Computed values

At the WC level, Sb substituting for V in VWMoMn (F-43m) (1 in 8) (remark: doubtful: it includes the strain energy of another functional's geometry) shows an energy of substitution of 2.5 eV.
At the PET-MAD-S 1.6 (machine-learned potential) level, a neutral V_Zr center in ordered Hf0.5Zr0.5As0.5P0.5 (R3m) (28-atom supercell, elemental reference states) shows a ΔEf of 3.2 eV.